DFT results

compound  symmetry  method  remark  result
ZnPSe2S  P-1  HSE06 hybrid DFT  -  volume 27 Å³/atom
GaZnSr3AsO4  P4/nmm, no. 129  HSE06 hybrid DFT  -  calculated E_gap 1.1 eV
Lu2O2S(01-12) slab  P-3m1, no. 164  r2SCAN meta-GGA  -  surface energy 1.1 J/m²
Li3BiO4  P2/c  r2SCAN+rVV10  -  calculated density 6.05 g/cc; decomposition energy ΔE_d (compound minus competing phases) -40 meV per atom; E_coh 4.07 eV atom⁻¹
Bi2MgS4  C2/m  HSE06 hybrid DFT  -  calculated direct band gap 2.62 eV; calculated density 5.09 g/cc; decomposition energy ΔE_d (compound minus competing phases) -10 meV per atom
Ir3Ti2O10  Cmmm, no. 65  r2SCAN meta-GGA  -  volume 11 Å³/atom
ordered Cs0.5Li5.5TaSbS8  P-1, no. 2  r2SCAN+rVV10  -  formation enthalpy -1.2 eV atom⁻¹
Al2Ir8MgSc3Cs2Ge2  I4/mmm, no. 139  r2SCAN+rVV10  -  volume 19 Å³/atom
TaCs4AsS3  P-1, no. 2  HSE06+D3  -  volume 36 Å³/atom
Ni13FeO14  C2/m  r2SCAN+U  -  decomposition energy ΔE_d (compound minus competing phases) 13 meV per atom
ZnHg6TiMg8  Pmm2, no. 25  r2SCAN meta-GGA  -  largest site-resolved magnetic moment 1.06 μ_B; saturation magnetization 0.00 T; magnitude of the spin polarisation P at the Fermi energy 0.00 %; E(lowest non-FM order) − E(FM) -43 meV per magnetic atom
Al6Dy5LaO18  Pmc2_1, no. 26  r2SCAN meta-GGA  -  calculated density 7.54 g/cc; decomposition energy ΔE_d (compound minus competing phases) 10 meV per atom
Ga2IrZr(111) slab  Cmcm, no. 63  r2SCAN meta-GGA  -  electron work function 4.0 eV
Cu3Si4O12H2  C2/c, no. 15  r2SCAN+U+rVV10  the magnetic order is undecided  largest site-resolved magnetic moment 0.75 μ_B; saturation magnetization 0.00 T; E(lowest non-FM order) − E(FM) -4 meV per magnetic atom
Ta16Ca7TeO48  Cm, no. 8  r2SCAN meta-GGA  -  calculated density 7.21 g/cc; decomposition energy ΔE_d (compound minus competing phases) 94 meV per atom; E_coh 7.01 eV atom⁻¹
Bi2Au5Sb4  C2/c, no. 15  r2SCAN+D4  -  calculated E_gap 0.0 eV
Ti7Al16PdO40(010) slab  Pmm2, no. 25  r2SCAN meta-GGA  -  surface energy 1.3 J/m²
SnPdPr2O7  Imma, no. 74  r2SCAN meta-GGA  -  calculated density 6.99 g/cc; decomposition energy ΔE_d (compound minus competing phases) 8 meV per atom
TiAlGaZnN4  Pc, no. 7  r2SCAN meta-GGA  -  calculated E_gap 3.3 eV
MgV2O6  C2/m  r2SCAN meta-GGA  -  shear modulus 24 GPa; Young's modulus 61 GPa
ScAuO2  R-3m, no. 166  HSE06 hybrid DFT  -  calculated direct band gap 2.95 eV
Rh3Ga5GeO14  R3, no. 146  DD-r2SCANH with spin-orbit coupling  -  calculated E_gap 4.2 eV
Mn2Nd2Ca2O9  P321, no. 150  HSE06 hybrid DFT  4f moments left out; the magnetic order is undecided  largest site-resolved magnetic moment 2.52 μ_B; E(lowest non-FM order) − E(FM) -3 meV per magnetic atom
Ta4TiAlLa4TlO20  P-1, no. 2  r2SCAN meta-GGA  -  area-averaged γ of the equilibrium crystal shape (ECS) 0.26 J/m²; percentage of total facet area from the dominant form in the equilibrium morphology 83 %; equilibrium crystal shape (ECS) flatness 9.27; crystal elongation from the Wulff construction 1.02; Wadell sphericity of the Wulff polyhedron 0.45